DFT results

| Formula | Symmetry | System | Theory | Remark | Result | measured |
|---|---|---|---|---|---|---|
| Ta4Nb3MoC6 | Pm | - | PET-OMat-S (machine-learned potential) | - | Voigt–Reuss–Hill shear modulus 118.7 GPa; VRH Young's modulus 309.6 GPa; highest Γ-point phonon frequency of the simulation cell 680.3 cm⁻¹; Ta₂Nb₂C₃–Ta₂Mo₂C₃ mixing energy (R3m endmembers as reference) -32.39 meV atom⁻¹ | - |
| Ta₂ZrHfO₈ | Pm | neutral V(Ta) (site 1 of 2), periodic cell with 24 atoms | r²SCAN | - | average outward movement of the atoms coordinating the defect site 0.171 angstrom; maximum host-atom displacement 0.251 angstrom | - |
| SiC | Imm2 | neutral C(Si), biaxially strained by +2.25% in the (110) plane, supercell of 32 atoms, silicon-rich | PET-OMat-S (machine-learned potential) | - | formation energy E_f 4.39 eV | - |
| 2H-AlCuO₂ | - | Ge(Al), 1 of 8 replaced | GGA-PBE | - | computed largest energy gap near the Fermi level 0.900 eV; computed ε(lowest unoccupied) − ε(highest occupied) 0.000 eV | - |
| LiKTe | P4/nmm | ε_biaxial = +1.5%, strain plane (001) | HSE | - | computed largest energy gap near the Fermi level 3.337 eV; computed ε(lowest unoccupied) − ε(highest occupied) 3.337 eV | - |
| VHfH₄ | R-3m | neutral v(H) (10-fold site), periodic cell with 24 atoms | GGA-PBE | - | average outward movement of the atoms coordinating the defect site -0.022 angstrom; maximum host-atom displacement 0.057 angstrom | - |
| ScGaAl2O6 | R3 | - | SevenNet-l3i5 (machine-learned potential) | - | mean atomic volume 9.8 Å^3/atom | - |
| Zr₂Hf₂S₄TeSe₃ | - | sheet | GGA-PBE | - | orientationally averaged effective hole mass (harmonic average) 0.162 m₀; E_mix (reference: HfZrS₂Se₂ and HfZrS₂Te₂ sheets of the same type) -0.094 meV atom⁻¹ | - |
| MoWS₃Se | Cm | sheet, 2 monolayers | PET-OMAD-S+D3(BJ) (machine-learned potential) | - | cleaving energy 0.93 J m-2 | - |
| SnGe₂N₄ | P2₁/m | - | GGA-PBEsol | - | average distance d_avg from Sn to the 4 nearest atoms 2.018 angstrom; average distance d_avg from Ge to the 4 nearest atoms 1.854 angstrom | - |
| Hf₄Cu₂LiNaSe₁₀ | Amm2 | - | MACE-MPA-0+D3(BJ) (machine-learned potential) | - | compression modulus 44 GPa | - |
| InSbSe₃ | R3m | - | vdW-DF-cx | - | average electron effective mass 0.20 m₀ | - |
| SnHfSSe₃ | P3m1 | - | LDA | - | computed largest energy gap near the Fermi level 0.254 eV; computed ε(lowest unoccupied) − ε(highest occupied) 0.254 eV | - |
| AlScN₂ | - | (110) film, film thickness ~8 Å, {100}-oriented with respect to the parent cubic axes, Y in place of the outermost Sc | HSEsol | - | computed lowest direct bandgap 0.933 eV | - |
| TiZrCSe | R3m | neutral Zrᵢ, periodic cell with 28 atoms | PBE+D2 | - | D(E) averaged from about 0.4 eV below to about 0.4 eV above EF 0.445 states/eV per atom | - |
| Ti3Nb2CN4 | Cm | - | vdW-DF-cx | doubtful: it includes the strain energy of another functional's geometry | enthalpy of formation -1.72 eV atom⁻¹ | - |
| NbMo2WS3Se5 | Pm | - | PBE+D3(BJ) | - | mean atomic volume 19.1 Å^3/atom | - |
| Ge5Sn | P3m1 | (11-20) surface, 4.1 Å film, hydrogen-capped | GGA-PBEsol | - | ionisation energy 4.90 eV | - |
| rock-salt HfC | Fm-3m | (001) surface, 16.1 Å film | PET-OMAD-S (machine-learned potential) | - | surface energy per unit area 1.91 J m-2 | HfC (phase not stated): mean surface energy 1.825 J/m² (1773 K, multiphase equilibrium) |
| Al₂NiTi₃Hf₃ | Amm2 | - | GGA-PBEsol | - | D(E) averaged from about 0.4 eV below to about 0.4 eV above EF 1.018 states/eV per atom | - |
| Sn₃Se₂Te | P-3m1 | (11-20)-oriented surface, film 8.7 angstroms in thickness | r²SCAN | - | computed band-gap energy 0.93 eV | - |
| TaMoS2Se2 | P3m1 | P substituting for S (next to 3 Ta), 1 in 8 | PBE+D3(BJ) | - | substitution energy E_sub 1.99 eV | - |
| ZnMnO₂ | P-6m2 | (11-20)-oriented surface, film 5.3 angstroms in thickness | GGA-PBEsol | not the ground state | workfunction 3.56 eV | - |
| Pt2GeSi | Pmn21 | - | GGA-PBE | - | D(E) averaged from about 0.2 eV below to about 0.2 eV above EF 0.228 states/eV per atom | - |